DFT results

Cs₃RbH₄Po₄ in Imm2, #44 was studied in PBEsol, where its average volume per atom equals 34.8 Å3/atom.
Hf₂HgI₂Br₂ in C2/m, #12 (on the lattice of Ti2HgI2Br2) was studied in HSE06 (remark: doubtful: it relaxed to a cell whose proportions differ from the given one's by over 8%), where its calculated E_g^dir equals 1.293 eV.
Within PBEsol, Zn₃Ga in I4/mmm, #139 is found to have a formation energy from the elements of 0.04 eV atom⁻¹.
Within GAM, Sn₉Si in I4̄, #82 is found to have an average volume per atom of 36.7 Å3/atom.
CaZnVO₄ in Imma, #74 was studied in PBEsol (remark: doubtful: the cell and its end members may not have kept one structure), where its E_mix (ref. Ca₂VO₄ and Zn₂VO₄, both Fd3̄m) equals 8.597 meV/atom.
BaGaInS₄ in P4/nbm, #125 was studied in r²SCAN+rVV10, where its orientationally averaged effective hole mass (harmonic average) equals 1.165 mₑ.
Within vdW-DF-cx, BaCuGe₃ in Fmm2, #42 is found to have an average DOS within approximately ±0.4 eV of the Fermi level of 0.257 states/eV per atom.
Within HISS, CaAg2La in Fm-3m (on the lattice of CaMg2La) is found to have an average DOS within approximately ±0.2 eV of the Fermi level of 0.841 states/eV per atom and a mean magnitude of the group velocity on the Fermi surface of 4.931 10⁵ m/s.
CdRh₂Sn in Fm3̄m, #225 was studied in mBEEF, where its calculated band gap equals 0.00 eV.
YAgGa in P6̄m2, #187 was studied in rSCAN (remark: doubtful: it includes the strain energy of another functional's geometry), where its formation energy from the elements equals -0.58 eV atom⁻¹.
Ir₂B in P6₃/mmc, #194 was studied in PBEsol, where its average volume per atom equals 11.7 Å3/atom.
Fe7Ga in Fm-3m was studied in PBEsol (remark: doubtful: the cell isn't fully relaxed), where its bulk modulus equals 81 GPa.
Sr₂SiF₈ in C2/m, #12 (+3% uniaxial strain along [001]) was studied in PBEsol, where its softest optical mode frequency at q = 0 (negative if unstable) equals 75.89 cm-1.
Pb4S2SeTe in Cm was studied in HSE06 (remark: doubtful), where its electron band mass equals 0.16 mₑ.
Within PBEsol, ScAu₄Zn₃ in P4/mmm, #123 is found to have an average volume per atom of 16.2 Å3/atom.
TaTiFe₄ in F4̄3m, #216 was studied in GAM (remark: doubtful), where its total magnetic moment per atom equals 1.30 μB/atom.
Within BLYP, Ca2AlSbO6 in C2/m (remark: doubtful: it includes the strain energy of another functional's geometry) is found to have a formation energy from the elements of -2.60 eV atom⁻¹.
Within optB86b-vdW, MgZn5S2Se4 in Cm is found to have an electron band mass of 0.13 mₑ.
Within evGW@r²SCAN, RbK2Cl3 in P-3m1 is found to have a calculated E_g^dir of 8.930 eV.
berndtite (SnS₂) in P3̄m1, #164 (-3% uniaxial strain along [1-100]) was studied in HSE06+D3(BJ), where its calculated band gap equals 2.09 eV. Experimentally, SnS2 (P-3m1) has a band gap of 2.2 eV (n-type).
Within HSE06, Na₂TiTeO₆ in R3, #146 (remark: without LO-TO splitting) is found to have a highest-frequency Γ mode without LO–TO splitting of 722 cm-1.
LaY₄Cu in P4/mmm, #123 was studied in HSEsol+SOC, where its average volume per atom equals 29.3 Å3/atom.
Within AM05+U, VTl₂F₄ in I4/mmm, #139 (+2.4% biaxial strain in the (001) plane) is found to have a total magnetic moment per atom of 0.43 μB/atom.
C₃IN in P2₁/m, #11 (at 3 GPa) was studied in HSE06+D3, where its calculated band gap equals 3.64 eV.
Within r²SCAN, KNa2SbSeS3 in Cm is found to have a calculated band gap of 2.33 eV.
Within AM05, Hg₅SSe₃Te in Imm2, #44 (remark: doubtful: it includes the strain energy of another functional's geometry) is found to have a formation energy from the elements of -0.27 eV atom⁻¹.
SrNiSeO₆ in P312, #149 was studied in LDA, where its Debye temperature Θ_D from the average sound velocity equals 509.4 K.
half-Heusler TiNiSn in F-43m was studied in GW (G0W0 from PBE), where its calculated band gap equals 0.72 eV.
Within HSE06, Nb₄TaMo in P3̄m1, #164 is found to have a bulk modulus of 196 GPa.
Pb₃ZnSe₄ in Amm2, #38 was studied in r²SCAN, where its calculated E_g^dir equals 0.743 eV.
Within PBEsol, Ta₂Ti₂Ir₃Rh in Fmmm, #69 (remark: without LO-TO splitting) is found to have a highest-frequency Γ mode without LO–TO splitting of 269 cm-1.
Within r²SCAN+D3(BJ)-ATM, Nb₂Ta₃V in R3̄m, #166 is found to have a formation energy from the elements of 0.11 eV atom⁻¹.